First-principles data

monoclinic Ga2LuTe6Y [Cm] was studied in HSE06+D3(BJ), where its bulk modulus equals 32 GPa. rhombohedral BaSrTe2 [R3m] was studied in PBEsol, where its bulk modulus equals 33 GPa. Within PET-OMat-S (machine-learned potential), cubic CuInSb [F-43m] is found to have a bulk modulus of 61 GPa. hexagonal CSnYZr [P-6m2] was studied in PET-OMAD-S (machine-learned potential), where its bulk modulus equals 102 GPa. BaCdGa [P63/mmc] was studied in HSE06, where its bulk modulus equals 30 GPa. Within PET-OMAD-S (machine-learned potential), hexagonal AlB8Mo2Ta [P6/mmm] is found to have a bulk modulus of 232 GPa. Within MACE-MPA-0+D3(BJ) (machine-learned potential), rhombohedral KMg4Sb3 [R-3m] is found to have a bulk modulus of 31 GPa. Within PBEsol, monoclinic Ge3O8Pb [P2/m] is found to have a bulk modulus of 192 GPa.